DFT results

Within HSE06@PBE, the (0001) surface of beta-Si3N4 (space group P63/m) (5.8 Å film) is found to have a calculated band gap of 3.72 eV. When bulk Si3N4 (amorphous) is measured, the band gap is 5.0 eV (stoichiometric). Within PBEsol, the alpha-cristobalite SiO2 (001) surface (8.9 Å film) is found to have a calculated band gap of 4.04 eV. Experiment gives bulk SiO2 (phase not stated) a band gap of 9.0 eV (indirect).